{"formula": "pristine GaN(101̄0)", "case": "surface N atom (bonded to 3 Ga, and to C of the adsorbate; level with the adsorbate-free surface's top heavy atom) beside intact adsorbed acetylacetone (enol), surface concentration Γ = 1.01 nm⁻²", "xc": "HSE06 ΔSCF on r²SCAN+rVV10 geometries", "remark": "its lab check passed, but had no case like this; at best metastable, as a reacted form is lower", "N 1s core ionization energy (relative to the vacuum level of the surface with no adsorbate, calibrated using one experimental peak) [eV]": 402.24, "N 1s core-level shift with respect to the substrate line [eV]": 0.45}
{"formula": "O-covered Mo(110) (0.50 ML, threefold sites, 2×1)", "case": "N atom (bonded to 2 C and Hf, and to Mo of the surface; one of 2 alike) of intact adsorbed Hf(NEtMe)4, surface concentration Γ = 0.55 nm⁻²", "xc": "r²SCAN ΔSCF on r²SCAN+rVV10 geometries", "remark": "its lab check passed, but had no case like this; at best metastable, as a reacted form is lower", "N 1s BE (vs. EF, one-point calibration to experiment) [eV]": 397.64}
{"formula": "OH-terminated amorphous Ta₂O₅ (4.7 OH nm⁻²)", "case": "N atom (in C12H29N3Ta; bonded to 2 C and Ta; one of 2 alike) of the adsorbed product of the step O-H* + Ta(NtBu)(NEt2)3 → O-Ta(NtBu)(NEt2)2* + HNEt2, surface concentration Γ = 0.79 nm⁻²", "xc": "PBEsol ΔSCF on r²SCAN+rVV10 geometries", "remark": "its lab check passed, but had no case like this; one small patch, and a learned potential made the glass; the surface is metastable, as it has a lower form; the product may have lower forms", "N 1s core ionization energy (relative to the vacuum level of the surface with no adsorbate, calibrated using one experimental peak) [eV]": 401.93}
{"formula": "clean (0001) surface of β-Si₃N₄", "case": "surface N atom (bonded to 2 Si, and to Mg of the adsorbate; 0.3 Å below the adsorbate-free surface's top heavy atom; one of 2 alike) beside reacted MgCp2 (split into C5H5Mg (on N and Si) and C5H5 (on Si)), surface concentration Γ = 0.67 nm⁻²", "xc": "r²SCAN ΔSCF on r²SCAN+rVV10 geometries", "remark": "its lab check passed, but had no case like this; the surface is metastable, as it has a lower form; other products may be lower", "N 1s core ionization energy (relative to the vacuum level of the surface with no adsorbate, calibrated using one experimental peak) [eV]": 401.51, "N 1s core-level shift with respect to the substrate line [eV]": -1.13, "initial-state contribution to the N 1s core-level shift relative to the substrate peak [eV]": -1.01, "final-state contribution to the N 1s core-level shift relative to the substrate peak [eV]": -0.12}
{"formula": "pristine AlN(101̄0)", "case": "surface N atom (bonded to 3 Al, and to Hf of the adsorbate; 0.1 Å above the adsorbate-free surface's top heavy atom) beside intact adsorbed Hf(NEtMe)4, surface concentration Γ = 0.59 nm⁻²", "xc": "HSE06 ΔSCF on r²SCAN+rVV10 geometries", "remark": "its lab check passed, but had no case like this; partly dissociated, with a bond stretched by over 18%; at best metastable, as a reacted form is lower", "N 1s core ionization energy (relative to the vacuum level of the surface with no adsorbate, calibrated using one experimental peak) [eV]": 401.55, "N 1s core-level shift with respect to the substrate line [eV]": 0.43}
{"formula": "amorphous HfO2 with 6.7 OH per nm²", "case": "N atom (bonded to H and 2 C, and to Hf of the surface) of intact adsorbed HNEtMe, coverage 0.84 per nm²", "xc": "HSE06 ΔSCF on r²SCAN+rVV10 geometries", "remark": "its lab check passed, but had no case like this; one small patch, and a learned potential made the glass", "N 1s core ionization energy (relative to the vacuum level of the surface with no adsorbate, calibrated using one experimental peak) [eV]": 404.59}
{"formula": "TMS-functionalized α-cristobalite SiO₂(101) with 2.4 O-TMS and 2.4 OH per nm²", "case": "N atom (in a molecule with no bond to the surface; bonded to 2 C and W; one of 2 alike) of intact adsorbed W(NtBu)2(NMe2)2, surface concentration Γ = 0.61 nm⁻²", "xc": "r²SCAN ΔSCF on r²SCAN+rVV10 geometries", "remark": "its lab check passed, but had no case like this; one of several forms of this termination", "N 1s core ionization energy (relative to the vacuum level of the surface with no adsorbate, calibrated using one experimental peak) [eV]": 402.47}
{"formula": "Ru(0001)-(1×1)-H with H in all fcc hollows", "case": "N atom (in C12H31MoN4, which has no bond to the surface; bonded to 2 C and Mo) of reacted Mo(NtBu)2(NMe2)2 (turned into C12H31MoN4 (with H from the slab, with no bond to the surface)), surface concentration Γ = 0.63 nm⁻²", "xc": "PBEsol ΔSCF on r²SCAN+rVV10 geometries", "remark": "its lab check passed, but had no case like this; other products may be lower; a charge-transfer final state, so the main line may lie higher", "N 1s BE (vs. EF, one-point calibration to experiment) [eV]": 398.92}
{"formula": "hydroxylated monoclinic ZrO₂(1̄11) surface (4.5 bridging OH/nm²)", "case": "N atom (in C9H17N2O3Zr; bonded to 2 C and Zr, and to Zr of the surface; one of 2 alike) of the adsorbed product of the step O-Zr(C5H5)(NMe2)2* + O3 → O-Zr(C5H5)(NMe2)(NMeCH2-OOOH)* (earlier: ZrCp(NMe2)3 binds at O-H and loses NMe2 as HNMe2), surface concentration Γ = 0.75 nm⁻²", "xc": "r²SCAN ΔSCF on r²SCAN+rVV10 geometries", "remark": "its lab check passed, but had no case like this; the product may have lower forms", "N 1s core ionization energy (relative to the vacuum level of the surface with no adsorbate, calibrated using one experimental peak) [eV]": 402.72}
{"formula": "fluorine-passivated Si(100)-2×1 surface with a single F on every dimer atom", "case": "N atom (bonded to 2 C and Ti; one of 3 alike) of intact adsorbed Ti(NMe2)4, surface concentration Γ = 0.85 nm⁻²", "xc": "r²SCAN ΔSCF on r²SCAN+rVV10 geometries", "remark": "its lab check passed, but had no case like this; partly dissociated, with a bond stretched by over 18%; at best metastable, as a reacted form is lower", "N 1s core ionization energy (relative to the vacuum level of the surface with no adsorbate, calibrated using one experimental peak) [eV]": 403.97}
{"formula": "bare (100)-oriented germanium surface with asymmetric dimers in a primitive (2×2) pattern", "case": "N atom (in C6H18N3Ti; bonded to 2 C and Ti; one of 2 alike) of the adsorbed product of the step Ti(NMe2)4 → Ti(NMe2)3* + NMe2*, surface concentration Γ = 0.78 nm⁻²", "xc": "PBEsol ΔSCF on r²SCAN+rVV10 geometries", "remark": "its lab check passed, but had no case like this; the product may have lower forms", "N 1s core ionization energy (relative to the vacuum level of the surface with no adsorbate, calibrated using one experimental peak) [eV]": 403.27}
{"formula": "(111) face of TiN with NH filling all positions of the missing next nitrogen layer", "case": "surface N atom (bonded to H and 3 Ti, and to Zr of the adsorbate; donating an H bond to Cl; 0.1 Å above the adsorbate-free surface's top heavy atom; one of 3 alike) beside intact adsorbed ZrCl4, surface concentration Γ = 1.08 nm⁻²", "xc": "PBEsol ΔSCF on r²SCAN+rVV10 geometries", "remark": "its lab check passed, but had no case like this; an idealized termination", "N 1s BE (vs. EF, one-point calibration to experiment) [eV]": 396.97, "N 1s core-level shift with respect to the substrate line [eV]": -0.47}
{"formula": "amorphous InGaZnO4 with 6.9 OH per nm²", "case": "N atom (bonded to 2 C and Hf; N-C 1.45 Å, N-Hf 2.01 Å; one of 2 alike) of intact adsorbed Hf(NEtMe)4, coverage 0.43 per nm²", "xc": "HSE06 ΔSCF on r²SCAN+rVV10 geometries", "remark": "its lab check passed, but had no case like this; one small patch, and a learned potential made the glass; the surface is metastable, as it has a lower form; at best metastable, as a reacted form is lower", "N 1s core ionization energy (relative to the vacuum level of the surface with no adsorbate, calibrated using one experimental peak) [eV]": 402.62}
{"formula": "bare (101) surface of anatase TiO₂", "case": "N atom (in C8H24N4Ta; bonded to 2 C and Ta, and to Ti of the surface; one of 3 alike) of the adsorbed product of the step Ta(NMe2)5 → Ta(NMe2)4* + NMe2*, surface concentration Γ = 0.86 nm⁻²", "xc": "PBEsol ΔSCF on r²SCAN+rVV10 geometries", "remark": "its lab check passed, but had no case like this; the product may have lower forms", "N 1s core ionization energy (relative to the vacuum level of the surface with no adsorbate, calibrated using one experimental peak) [eV]": 403.79}